optB88-vdW//r2SCAN+rVV10 run on a-HfO2 with a surface OH coverage of 6.7 per nm², reaction O-H* + ZrCp(NMe2)3 → O-Zr(C5H5)(NMe2)2* + HNMe2 (ZrCp(NMe2)3 = (cyclopentadienyl)tris(dimethylamido)zirconium) at a full inhibitor layer of aniline (bound by aniline + OH* → C6H6N* + H2O; 4.2 per nm²), 1.19 nm² cell (remark: not checked against measurements; a surface atom is drawn up, over an unknown barrier; one patch of a glass that a learned potential made) finished: reaction energy (from the separated reactants to the adsorbed products) = 0.76 eV, reaction energy (from the separated reactants to the separated products) = 0.45 eV
transition-state theory on r2SCAN+rVV10 run on bare amorphous Al2O3, reaction Mo(PhEt)2 → Mo(PhEt)* + PhEt (Mo(PhEt)2 = bis(ethylbenzene)molybdenum), 1.11 nm² cell, gas at 10 Pa (remark: this method missed its lab check on sticking probabilities; a lower path may exist; crowded by its periodic images; from a constrained structure, not a true saddle; includes a rearrangement of the surface; one patch of a glass that a learned potential made; with estimated vibrations) finished: log10 of the net rate per site in s⁻¹, ignoring competing reactions (150 °C) = -5.2, log10 of the net rate per site in s⁻¹, ignoring competing reactions (250 °C) = -2.3, log10 of the net rate per site in s⁻¹, ignoring competing reactions (350 °C) = -2.2, log10 of the net rate per site in s⁻¹, ignoring competing reactions (450 °C) = -2.5
transition-state theory on r2SCAN+rVV10 run on w-CoO(0001) with a bridging OH density of 5.7 × 10¹⁴ cm⁻² (Co native oxide model), reaction O-H* + Ru(tmm)(CO)3 → O-Ru(CO)3(tmm·H)* (Ru(tmm)(CO)3 = tricarbonyl(trimethylenemethane)ruthenium) at a full inhibitor layer of butylphosphonic acid (bound by BuPO3H2 → PC4H10O3* + H*; 2.8 per nm²), 1.40 nm² cell, gas at 10 Pa (remark: not checked against measurements; a higher saddle may lie on the way; a surface atom is drawn up, over an unknown barrier; an unconfirmed saddle; other bonds change too; the true top may be higher; with estimated vibrations) finished: Arrhenius activation energy of the reaction from the adsorbed state (250 °C) = 0.98 eV, log10 of the prefactor of the reaction from the adsorbed state in s⁻¹ (250 °C) = 12.9, log10 of the rate constant of the reaction from the adsorbed state in s⁻¹ (250 °C) = 3.5, log10 of the forward rate per site in s⁻¹, ignoring the reverse reaction (250 °C) = -5.0
optB88-vdW//r2SCAN+rVV10 run on (101)-oriented α-cristobalite SiO2 capped with 4.9 Cl atoms per nm² of surface, MoOCl4 adsorbed, 1.63 nm² cell (remark: not checked against measurements) finished: molecular adsorption energy (negative if bound) = -0.60 eV
transition-state theory on r2SCAN+rVV10 run on H-terminated Si0.5Ge0.5(100)-(2×1) (one H per dimer atom), reaction Si-H* + SiH3Cl → Si-SiH3* + HCl, 1.22 nm² cell, gas at 10 Pa (remark: this method missed its lab check on sticking probabilities; one random arrangement of the alloy; with estimated vibrations) finished: log10 of the prefactor of the reaction from the adsorbed state in s⁻¹ (250 °C) = 12.8, log10 of the rate constant of the reaction from the adsorbed state in s⁻¹ (250 °C) = -4.3
optB88-vdW//r2SCAN+rVV10 run on bare Cu(111), reaction RuO4 → RuO3* + O* at a full inhibitor layer of butyl(dimethylamino)dimethylsilane (bound by SiMe2(nBu)(NMe2) → SiC8H20N* + ½ H2; 1.3 per nm²), less one molecule per cell,, 1.48 nm² cell (remark: not checked against measurements) finished: transition-state energy (relative to the separated reactants) = -2.18 eV, activation barrier (from the adsorbed state) = 0.77 eV, shift of the transition-state energy by the inhibitor (inhibited less uninhibited surface, each at its best site) = -0.28 eV, reaction energy (from the separated reactants to the adsorbed products) = -2.54 eV
transition-state theory on r2SCAN+rVV10 run on model ruthenium native oxide, disordered RuO2 on Ru(0001), OH density 3.8 per nm², reaction [C4H9S]* + Ru(EtCp)2 → EtCp* + [C4H9S]Ru(EtCp) (Ru(EtCp)2 = bis(ethylcyclopentadienyl)ruthenium) at a full inhibitor layer of butanethiol (bound by BuSH + OH* → C4H9S* + H2O; 3.8 per nm²), 1.57 nm² cell, gas at 10 Pa (remark: not checked against measurements; no saddle was found; one patch of a glass that a learned potential made; the products lie above the transition state; with estimated vibrations) finished: log10 of the reaction probability per collision (250 °C) = -32.2
r2SCAN+rVV10 run on β-Si3N4(0001) with 6.0 OH and 6.0 NH per nm², carrying the product of O-H* + Ru(EtCp)(NC4H4) → O-Ru(EtCp)* + pyrrole, reaction Ru(EtCp)* + H2 → RuH(EtCp)* + H* (with that H on an atom that held the fragment), 1.50 nm² cell (remark: the slab has a lower form) finished: length of the new H-O bond in the product = 1.01 Å, length of the new Ru-H bond in the product = 1.69 Å
transition-state theory on optB88-vdW//r2SCAN+rVV10 run on clean TiN(100) surface, reaction MoCl5 → MoCl4* + Cl* at a full inhibitor layer of 1,3-diisopropylimidazol-2-ylidene (bound by IiPr → C9H15N2* + ½ H2; 1.7 per nm²), 1.78 nm² cell, gas at 10 Pa (remark: not checked against measurements; its electronic state is in doubt; no saddle was found; the products lie above the transition state; with estimated vibrations) finished: log10 of the forward rate per site in s⁻¹, ignoring the reverse reaction (400 °C) = 4.1
transition-state theory on HSE06-D3(BJ)//r2SCAN+rVV10 run on AlN(0001), with NH2 on three in four of the top Al atoms and NH3 on the rest, carrying the product of N-H* + RuCp2 → N-Ru(C5H5)* + CpH, H2 adsorbed, 1.00 nm² cell (remark: not checked against measurements; the polar slab has an unscreened field; the reference surface relaxed to a lower form) finished: log10 of the rate constant of molecular desorption in s⁻¹ (150 °C) = 12.6, log10 of the rate constant of molecular desorption in s⁻¹ (250 °C) = 12.6, log10 of the rate constant of molecular desorption in s⁻¹ (350 °C) = 12.6, log10 of the rate constant of molecular desorption in s⁻¹ (450 °C) = 12.5
r2SCAN+rVV10 run on hydroxylated wurtzite ZnO(0001), with 5.6 bridging OH per nm², reaction Hf(NEtMe)4 → Hf(NEtMe)3* + NEtMe* (with further changes of bonds; Hf(NEtMe)4 = tetrakis(ethylmethylamido)hafnium), 1.08 nm² cell (remark: crowded by its periodic images; the polar slab has an unscreened field) finished: Hf-O distance at the transition state (a bond that the reaction forms) = 2.02 Å, N-Zn distance at the transition state (a bond that the reaction forms) = 2.02 Å, Hf-N distance at the transition state (a bond that the reaction breaks) = 3.03 Å, lower bound on the transition state's imaginary frequency = 56 cm-1
transition-state theory on optB88-vdW//r2SCAN+rVV10 run on clean (110) surface of tungsten, dimethylbis(methylcyclopentadienyl)hafnium adsorbed on a full inhibitor layer of butanethiol (bound by BuSH → C4H9S* + ½ H2; 6.1 per nm²), less one molecule per cell,, 1.48 nm² cell, gas at 10 Pa (remark: not checked against measurements; the reference layer relaxed to a lower form; with estimated vibrations) finished: log10 of the equilibrium fractional coverage by the intact molecule, ignoring reactions (250 °C) = -6.6
transition-state theory on optB88-vdW//r2SCAN+rVV10 (no better than guessing on published processes) run on bare Cu(111) as against amorphous Al2O3 with 7.2 × 10¹⁴ OH/cm², initial uptake of bis(cyclopentadienyl)dimethylhafnium with no inhibitor, precursor at 10 Pa (remark: r2SCAN+rVV10 missed its lab check on sticking probabilities; first steps on ideal surfaces, not a film's selectivity; one patch of a glass that a learned potential made; the limits are for a further step that takes 1 s or no time; the slab has a lower form; this approach missed its lab check on selectivity; uptake on Cu(111) may be too high) finished: lower limit of log10 of the uptake rate on Cu(111) over that on Al2O3 (150 °C) = -9.4, lower limit of log10 of the uptake rate on Cu(111) over that on Al2O3 (250 °C) = -8.5, lower limit of log10 of the uptake rate on Cu(111) over that on Al2O3 (350 °C) = -7.5, upper limit of log10 of the uptake rate on Cu(111) over that on Al2O3 (150 °C) = -5.5, upper limit of log10 of the uptake rate on Cu(111) over that on Al2O3 (250 °C) = -5.6, upper limit of log10 of the uptake rate on Cu(111) over that on Al2O3 (350 °C) = -5.3
ωB97M-V//r2SCAN+rVV10 run on a-Ta2O5 with a surface OH coverage of 4.7 per nm², reaction Ru(tmm)(CO)3 → Ru(tmm)(CO)2* + CO (Ru(tmm)(CO)3 = tricarbonyl(trimethylenemethane)ruthenium) at a full inhibitor layer of butylphosphonic acid (bound by BuPO3H2 + OH* → PC4H10O3* + H2O; 4.7 per nm²), 1.27 nm² cell (remark: not checked against measurements; a structure isn't fully relaxed; from a constrained structure, not a true saddle; one patch of a glass that a learned potential made; other bonds change too; the inhibitors move aside, over an unknown barrier; the slab has a lower form) finished: transition-state energy (relative to the separated reactants) = 9.39 eV, activation barrier (from the adsorbed state) = 10.02 eV, shift of the transition-state energy by the inhibitor (inhibited less uninhibited surface, each at its best site) = 8.75 eV
rev-vdW-DF2//r2SCAN+rVV10 run on clean (0001) surface of ruthenium, reaction Co(CO)3(NO) → Co(CO)2(NO)* + CO*, 1.01 nm² cell (remark: not checked against measurements) finished: reaction energy (from the separated reactants to the adsorbed products, with the surface annealed) = -3.64 eV
optB88-vdW//r2SCAN+rVV10 run on clean (110) surface of molybdenum, reaction AlCl3 → AlCl* + Cl* + Cl* (in which further bonds part too), 1.12 nm² cell (remark: r2SCAN+rVV10 missed its lab check on barriers; the saddle may be that of another motion) finished: activation barrier (from the adsorbed state) = 0.21 eV, transition-state energy (relative to the separated reactants) = -2.41 eV
transition-state theory on rev-vdW-DF2//r2SCAN+rVV10 run on Ge(100)-(2×1):H with one H per dimer atom, reaction Ge-H* + Hf(NMe2)4 → Ge-Hf(NMe2)3* + HNMe2 (Hf(NMe2)4 = tetrakis(dimethylamido)hafnium), 1.28 nm² cell, gas at 10 Pa (remark: this method missed its lab check on sticking probabilities) finished: Arrhenius activation energy of the reaction from the adsorbed state (250 °C) = 0.21 eV, log10 of the rate constant of the reaction from the adsorbed state in s⁻¹ (250 °C) = 10.6, log10 of the reverse rate constant in s⁻¹ (250 °C) = 11.7, log10 of the reaction probability per collision (250 °C) = -3.6
transition-state theory on optB88-vdW//r2SCAN+rVV10 run on Si(100)-(2×1):Cl with one Cl per dimer atom, bis(cyclopentadienyl)ruthenium adsorbed, 1.18 nm² cell (remark: not checked against measurements) finished: Arrhenius activation energy of molecular desorption (250 °C) = 0.56 eV, log10 of the rate constant of molecular desorption in s⁻¹ (150 °C) = 9.7, log10 of the rate constant of molecular desorption in s⁻¹ (250 °C) = 11.0, log10 of the rate constant of molecular desorption in s⁻¹ (350 °C) = 11.9, log10 of the rate constant of molecular desorption in s⁻¹ (450 °C) = 12.5
RPBE//r2SCAN+rVV10 run on clean (111) surface of platinum, reaction C4H7O* → C3H7* + CO* at a full inhibitor layer of butanal (bound by butanal → C4H7O* + ½ H2; 5.4 per nm²), 1.67 nm² cell (remark: r2SCAN+rVV10 missed its lab check on layers' densities and losses; the reference surface relaxed to a lower form) finished: activation barrier = 2.09 eV
transition-state theory on rev-vdW-DF2//r2SCAN+rVV10 run on bare NiAl(110), reaction [C4H9S]* + MoCl5 → Cl* + [C4H9S]MoCl4 at a full inhibitor layer of butanethiol (bound by BuSH → C4H9S* + ½ H2; 6.5 per nm²), less one molecule per cell,, 0.92 nm² cell, gas at 10 Pa (remark: not checked against measurements; a lower path may exist; each molecule is taken to wait as the bound ion; from a constrained structure, not a true saddle; the adsorbed precursor is ionized, so this holds only at about one per cell; the reference layer relaxed to a lower form; the top may be a constrained point on the way into the layer; with estimated vibrations) finished: log10 of the rate constant of the reaction from the adsorbed state in s⁻¹ (400 °C) = -1.9